DFT results

r2SCAN with HSE06 band edges predicts that Mn incorporated on the Mg sublattice in ordered MgSe0.5S0.5 (P3m1) (1b site (1/3, 2/3, 0.48), under the growth conditions most favorable for the defect) has a formation energy in the +3 charge state with the Fermi level at the valence band maximum of 0.51 eV, a formation energy in the +2 charge state with the Fermi level at the valence band maximum of -0.27 eV, a formation energy in the +1 charge state with the Fermi level at the valence band maximum of -0.46 eV and a formation energy in the 0 charge state with the Fermi level at the valence band maximum of 0.06 eV.